First-principles data

harmonic transition-state theory on RPBE//rev-vdW-DF2 gives the reaction Ru(tmm)(CO)3* → Ru(CH2C(CH)CH2)(CO)3* + H* on Ru(0001) precovered with 7.5 CO per nm² (1.59 nm² cell, tmm: trimethylenemethane) (remark: may be too fast, as any rise to the separated fragments isn't counted) a log10(reaction probability per collision from the gas) at 300 °C, site blocking by the layer ignored of -22.0.